Calculated properties

MoSi2(10-11) surface reaction CHCHCH* → CHCCH* + H* (hexagonal crystal structure, Si-terminated slab) / r2SCAN+rVV10//rev-vdW-DF2 (remark: the same calculation in rev-vdW-DF2 missed its lab check) / E_TS − E_IS, with the adsorbed reactant as initial state: 1.24 eV
gaseous 4-ClC6H4NH2, name: 4-chloroaniline / r2SCAN-D4//ωB97X-D3(BJ) / adiabatic ionization energy: 7.42 eV
α-quartz SiO2 (space group P3221), interstitial Fe, net spin 3 μB at charge +1 and 4 μB at charge 0, in a metastable form at charge 0 / DD-r2SCAN (remark: such values missed their lab check) / E_rel (q = +1, from the q = 0 geometry): 2.95 eV / Huang–Rhys S of the final charge state +1 after a vertical transition at the geometry of charge state 0: 73 / effective mode energy in charge state +1, one-dimensional +1/0 configuration coordinate: 37 meV / effective mode energy in charge state 0, one-dimensional +1/0 configuration coordinate: 30 meV / emission FWHM at 0 K for hole capture in charge state 0: 0.67 eV
the reaction Mo(CH2CHCH2)Cp(CO)* → Mo(CH2CHCH2)(Cp)* + CO* on Mo(110) / r2SCAN+rVV10//rev-vdW-DF2 (remark: the same calculation in rev-vdW-DF2 missed its lab check) / E_TS − E_IS, with the adsorbed reactant as initial state: 0.79 eV
HfO2:Ca (Pca2₁, 3.12% cation-site substitution, 1.56% of O sites vacant for charge balance), single-domain (001) epitaxial film at +3% in-plane biaxial strain, single Hf31CaO63 SQS, 1 ∥ long axis, 3 ∥ polarization defined relative to the fluorite phase / DFT-LDA (remark: not checked against measurements) / d33,f along the film normal: -6.92 pm/V
a-InGaZnO (In:Ga:Zn = 1:3:6), O atom (bonded to 1 Ga and 2 Zn at 1.85 to 1.94 Å) (the lower in coupling of 2 such), quenched sample no. 3, free of defects / r²SCAN (remark: such values missed their lab check; a learned potential made the glass) / C_Q(¹⁷O): 5.25 MHz / quadrupole asymmetry parameter η: 0.17
diamond cubic Si (space group Fd-3m), Zn on Si's site next to Zn on Si's site, charge 0, spin 1, about D3d symmetry, nucleus: Si with 4 Si at 2.34 to 2.36 Å, 2.34 Å from the atom with the most spin, mean of 12 alike / r2SCAN on HSE06 geometries (remark: the ground state is unsure; probably depends on the cell's size; the isotropic part lacks core polarization) / isotropic hyperfine constant a(²⁹Si): 0.01 MHz / ²⁹Si anisotropic hyperfine parameter b (with A∥ = a + 2b): -0.99 MHz
amorphous In-Ga-Zn oxide (In:Ga:Zn = 2:1:1), O atom (bonded to 3 In at 2.10 to 2.23 Å), defect-free, quenched sample 6 / HSE06 on r2SCAN geometries (remark: such values missed their lab check; a learned potential made the glass) / C_Q(¹⁷O): 3.71 MHz